Computed values

We ran r²SCAN+rVV10//rev-vdW-DF2 on solid Co(C12H15Si)(cod) (C12H15Si has SMILES C[Si](C)(C)[c-]1ccc2ccccc21) (molecular crystal, space group Pbca, 8 formula units per primitive cell) (remark: the same calculation in rev-vdW-DF2 missed its lab check on differences between like compounds) and found that its static-lattice sublimation energy is 127.3 kJ mol⁻¹ and its heat of sublimation at 298 K (approximated as static energy − 2RT) is 122.3 kJ mol⁻¹.
We ran RPBE//rev-vdW-DF2 on the surface reaction HCOOH_ads → COOH_ads + H_ads on Ru(10-15) with 8.9 × 10¹⁴ cm⁻² of preadsorbed CO (1.35 nm² cell) (remark: the barrier may be too high, as the path starts above the reactants' lowest state; the layer rearranges into a higher form than its reference, and a lower one may exist; the search may have missed a lower arrangement of the layer; the clean surface's value is doubtful) and found that its ΔE<sub>TS</sub> relative to the clean surface (gas-phase reference for both) is 1.37 eV.
We ran PBEsol on rescaled r²SCAN geometries on a freestanding 0.73-nm-thick (100)-oriented thin film of PtAl in No. 198 (6 atomic layers, both faces Al/Pt-terminated and cut 0.92 Å above the next Al/Pt layer, with 4.2 F atoms/nm² adsorbed in an ordered layer on the top face) (remark: not checked against measurements) and found that its [E(slab + n F) − E(slab) − (n/2) E(F<sub>2</sub>)]/n without ZPE is -3.86 eV.
When a surface Zn atom (bonded to 4 O, and to Ti of the adsorbate; 1.4 Å below the adsorbate-free surface's top heavy atom) beside the adsorbed product of the step Ti(OiPr)4 → Ti(OiPr)3* + OiPr* on adsorbate-free wurtzite-type ZnO(10-10) (coverage 0.75 per nm²) is calculated with r²SCAN+rVV10 (remark: the product may have lower forms), the shortest Zn–O bond length is 1.85 Å, the length of the longest zinc–oxygen bond is 2.04 Å and the substrate–adsorbate bond distance d(Zn–Ti) is 2.62 Å.
We ran transition-state theory on RPBE-D3(0) on r²SCAN+rVV10 geometries on one Cl atom on free-standing graphene with a divacancy whose 4 rim atoms are replaced by N and O in turn (remark: not checked against measurements; bonds of the sheet break open; the atom probably desorbs more easily than it passes; rough, by a factor of ten or more; no tunnelling) and found that its log₁₀(k/s⁻¹) for through-sheet barrier crossing from the landing site at 25 °C is -26.4 and its log₁₀(k/s⁻¹) for through-sheet barrier crossing from the landing site at 400 °C is -4.9.
When an ordered substitutional alloy with As occupying 1/8 of the P sites in InP in No. 216 (neutral In8P7As cell of symmetry F-43m, in tension along [111], other stresses relaxed) is calculated with DFT (PBEsol), the tensile stress (true) at 1% extension is 1.03 GPa, the tensile stress (true) at 2.5% extension is 2.59 GPa, the tensile stress (true) at 5% extension is 5.07 GPa, the tensile stress (true) at 7.5% extension is 7.36 GPa, the tensile stress (true) at 10% extension is 9.36 GPa and the tensile stress (true) at 12.5% extension is 10.9 GPa.
When the transition state of the gas-phase ligand exchange Ni(CH2CHCH2)Cp + BCl3 → NiCpCl + BCl2CH2CHCH2 (triplet path) is calculated with ωB97X-D3(BJ), the unsigned imaginary frequency ν<sub>i</sub> is 187 1/cm, the sum of Hirshfeld charges on the atoms of the first reactant is -0.05 e and the sum of atomic spin populations over the first reactant is 1.93.
When Zr(CH<sub>2</sub>)(CH<sub>3</sub>)* splitting into Zr(CH<sub>3</sub>)* and CH<sub>2</sub>* on the (110) facet of D0₂₃-ZrAl<sub>3</sub>, Al-terminated is calculated with r²SCAN+rVV10//rev-vdW-DF2 (remark: this method puts whole depositions too far uphill), the surface reaction energy ΔE, each adsorbate in its own cell is 0.26 eV.
When an O atom (neighbours Ga at 2.00 Å (which has 5 O), In at 2.06 Å (6 O), In at 2.11 Å (6 O), In at 2.20 Å (6 O)) in amorphous 3:2:1 indium-gallium-zinc oxide (defect-free, quenched sample 2, 1 eV broadening, energy scale calibrated to ZnO's measured peak) is calculated with r²SCAN with half a core hole (remark: not checked against measurements; a learned potential made the glass), the O K-edge XANES peak height (absolute cross section, peak 1 of 2) is 0.88 Mb and the peak absorption cross section at the oxygen K edge (2nd peak out of 2) is 1.02 Mb.
When Zn2SnO4 (P4122) with F on 3.12% of the O sites (1.5×10²¹ cm⁻³) (periodic array of neutral dopants, site beside 3 Zn and 1 Sn, at the undoped r2SCAN lattice, site symmetry 1, no spin-orbit coupling) is calculated with DFT (r2SCAN) (remark: the same calculation in HSE06 missed its lab check; another form is close in energy, and other methods may prefer it), the computed shift in band-gap energy when the undoped host is given as many electrons, balanced by a uniform positive background charge is -0.021 eV, the optical band gap widening (undoped host, same electron concentration, jellium background) is 1.362 eV, the optical mass m<sub>opt</sub> with the donors replaced by host atoms and jellium at the same free-electron count is 0.469 m0 and the unscreened ω<sub>p</sub> of the jellium-compensated pristine host at equal electron concentration is 2.13 eV.
When the gas-phase silylation W((CH3)3CN)2(N(CH3)2)2 + Si2H6 → W((CH3)3CN)2(N(CH3)2)(SiH3) + SiH3N(CH3)2 is calculated with ωB97X-D3(BJ), the ΔS<sub>rxn</sub> at 298 K and 1 bar is 17.3 J/(mol K) and the ZPE correction to ΔH<sub>rxn</sub> is 4.9 kJ mol⁻¹.
We ran optB88-vdW//rev-vdW-DF2 on the reaction Mo(CH2CHCH2)Cp(CO)2* + O* → MoCp(CO)2* + CH2CH(CH2)O* on Mo(110) precovered with 4.6 O per nm² (1.75 nm² cell) (remark: the same calculation in rev-vdW-DF2 missed its lab check on clean surfaces' barriers; only an estimate, as no saddle converged; the clean surface's cell may differ in width; the clean surface's value is doubtful) and found that its ΔE<sub>TS</sub> relative to the clean surface (gas-phase reference for both) is 1.04 eV.
When an N vacancy with added F near the interface of SiO2 on the polar faces of GaN (3.9 Å into the GaN from interface 1, the Ga face, (0001), of GaN against SiO2) is calculated with hybrid DFT (HSE06) (remark: one site in one model), the total spin moment in charge state 0 is 0.00 μ_B, the F–Ga bond length, the shortest bond of the F atom, in charge state 0 is 1.895 Å and the q<sub>IAO</sub>(F), charge state 0 is -0.46 e.
We ran DFT (PBEsol) on a kink in the alternating A- and B-type close-packed steps on the (0001) surface of Co in No. 194 (unreconstructed, from the vicinal (-1 3 -2 18) surface with kinks 6.1 Å apart and terraces 7.7 Å wide, mean of the A and B steps, mean over the Co atoms with 8 neighbours within 2.92 Å) and found that its outward relaxation perpendicular to the vicinal surface relative to the bulk-terminated position is -0.08 Å, its average bond length change relative to bulk is -1.3 %, its occupied d-band center relative to the Fermi level is -2.00 eV and its atomic moment μ<sub>at</sub> is 1.73 μ_B.
We ran PBEsol ΔSCF on HSE06 geometries on an O atom (bonded to 1 O at 1.44 Å and 2 Hf at 2.05 to 2.65 Å; 3.1 Å from the defect's centre; 0.3 Å into the monoclinic HfO2 from the interface) at Y on Hf's site (charge +1; 1.0 Å into the monoclinic HfO2 from the interface) in a stack of monoclinic HfO2(001) on amorphous SiO2 (remark: atoms' shifts narrowly missed their lab check; one small model of the interface; a final state kept from drawing electrons into an empty level) and found that its O 1s CLS vs. the average BE in the defect-free m-HfO<sub>2</sub> interior is 2.58 eV, its O 1s core-level shift in the initial-state approximation, referenced to the average over interior sites of defect-free m-HfO<sub>2</sub> is 2.37 eV and its O 1s final-state shift relative to the mean line of the defect-free monoclinic HfO<sub>2</sub> interior is 0.21 eV.
When C on Si's site near the interface of SiO2 on the polar faces of 4H-SiC (model 3) (4.1 Å into the amorphous SiO2 from interface 1, the Si face, (0001), of 4H-SiC against SiO2, at a site bonded to 4 O) is calculated with hybrid DFT (HSE06) (remark: one site in one model; one charge is only metastable; includes a wider rearrangement of the stack; this method missed its lab check), the (+1/0) charge transition level above the VBM of 4H-SiC is -1.21 eV, the energy of the 4H-SiC CBM above the +1/0 transition level is 4.34 eV, the (+1/0) charge transition level above the VBM of amorphous SiO<sub>2</sub> is 1.43 eV and the CTL (+1/0) depth below the a-SiO<sub>2</sub> CBM is 6.04 eV.
When the Ga<sub>Al</sub>-O<sub>N</sub> complex in w-AlN (charge 0, spin 1/2, about Cs symmetry, nucleus: N with 3 Al at 1.86 to 1.88 Å and 1 Ga at 1.97 Å, 1.97 Å from the atom with the most spin) is calculated with hybrid DFT (HSE06) (remark: this charge is never the stable one), the a<sub>iso</sub>(¹⁴N) is 40.3 MHz, the dipolar hyperfine coupling T of ¹⁴N (A∥ = A<sub>iso</sub> + 2T) is 4.34 MHz, the ¹⁴N quadrupole coupling constant e²qQ/h is 0.93 MHz, the electric field gradient asymmetry parameter is 0.10, the N↑ − N↓ in the atom's Voronoi cell is 0.097 electrons and the net s-electron spin within the atom's projector augmented-wave sphere is 0.014 electrons.
We ran transition-state theory on r²SCAN+rVV10 on a single Ir adatom on the Pt(111) surface (remark: this method missed its lab check on barriers; the program warned about an electronic state; the prefactor is assumed, and may be tenfold off) and found that its single-path rate of place exchange between adatom and surface atom at 25 °C is 5.6e-08 s⁻¹, its single-path rate of place exchange between adatom and surface atom at 100 °C is 0.00052 s⁻¹, its single-path rate of place exchange between adatom and surface atom at 250 °C is 17 s⁻¹ and its single-path rate of place exchange between adatom and surface atom at 400 °C is 5500 s⁻¹.
We ran rev-vdW-DF2 on AlCl4 adsorbed on Al-terminated Ni2Al3(10-11) (remark: this method missed its lab check; some starts fell apart, so it may be short-lived) and found that its E<sub>form</sub> (ref. Al(s), HCl(g), H<sub>2</sub>(g)) is -6.86 eV.
We ran ωB97M-V/SMD//B3LYP-D4 on the hydrolysis of the Ge–O bond of Ge(OH)<sub>3</sub>-OH in aqueous solution (3 further explicit waters, in pure water, associative path) (remark: this method missed its lab check) and found that its electronic energy of adduct INT3 minus the sum of the electronic energies of the isolated reactants is -25.8 kJ mol⁻¹, its electronic energy of the fourth saddle point (Ge–O dissociation step) relative to the separated-reactant asymptote is -23.3 kJ mol⁻¹ and its ΔE<sub>elec</sub> of the product complex vs. separated reactants is -42.2 kJ mol⁻¹.
We ran hybrid DFT (HSE06) on Re<sub>Ti</sub> in tetragonal SrTiO<sub>3</sub> in No. 140 (charge +2, spin 1/2, about C1 symmetry) (remark: some of the distortion may be the host's own) and found that its net spin magnetization summed over all O sites is 0.29 electrons, its net spin magnetization summed over all Re sites is 0.66 electrons, its net spin magnetization summed over all Sr sites is 0.01 electrons and its net spin magnetization summed over all Ti sites is 0.05 electrons.
We ran PBEsol ΔSCF on r²SCAN+rVV10 geometries on a C atom (in C4H12N2Zr; bonded to 3 H and N; one of 4 alike) of the adsorbed product of the step O-H* + O-Zr(NMe2)3* → (O)2Zr(NMe2)2* + HNMe2 (earlier: Zr(NMe2)4 binds at O-H and loses NMe2 as HNMe2) on hydroxylated α-Al2O3(0001), with 15.3 bridging OH per nm² (coverage 0.73 per nm²) (remark: not checked against measurements; the product may have lower forms) and found that its C 1s core-level binding-energy shift relative to C bonded to 3 H and N in gaseous Zr(NMe2)4, averaged over 8 such atoms is -1.12 eV.
We ran transition-state theory with Eckart tunneling on PW6B95-D3(BJ)//ωB97X-D3(BJ) on the gas-phase ligand exchange RuOF4 + SiH(CH3)3 → RuH(O)F3 + SiF(CH3)3 (remark: not checked against measurements; a lower saddle may exist) and found that its log10 rate constant (cm3 molecule-1 s-1, 100 °C, high-P limit) is -16.9, its log10 rate constant (cm3 molecule-1 s-1, 200 °C, high-P limit) is -16.5, its log10 rate constant (cm3 molecule-1 s-1, 300 °C, high-P limit) is -16.1 and its log10 rate constant (cm3 molecule-1 s-1, 400 °C, high-P limit) is -15.9.
When F on C's site in 3C-SiC in F-43m (charge +2, 1 unpaired electron, no free-carrier scattering, 1e20 defects/cm³) is calculated with PBEsol (partly with r²SCAN force constants) + T-matrix and Boltzmann transport (remark: the same calculation in r2SCAN missed its lab check on dopants that give free carriers; leaves out scattering by the defect's spin or reorientation; from a small supercell, whose images affect the defect strongly; rough, as an atom is too loosely held to be harmonic), the mean phonon-defect scattering rate τ⁻¹ at 2 THz from the mass perturbation V<sub>M</sub> alone is 0.0047 ns⁻¹, the mean phonon-defect scattering rate τ⁻¹ at 3 THz from the mass perturbation V<sub>M</sub> alone is 0.025 ns⁻¹, the mean phonon-defect scattering rate τ⁻¹ at 4 THz from the mass perturbation V<sub>M</sub> alone is 0.089 ns⁻¹, the mean phonon-defect scattering rate τ⁻¹ at 6 THz from the mass perturbation V<sub>M</sub> alone is 0.60 ns⁻¹, the mean phonon-defect scattering rate τ⁻¹ at 8 THz from the mass perturbation V<sub>M</sub> alone is 3.0 ns⁻¹ and the mean phonon-defect scattering rate τ⁻¹ at 12 THz from the mass perturbation V<sub>M</sub> alone is 2.2 ns⁻¹.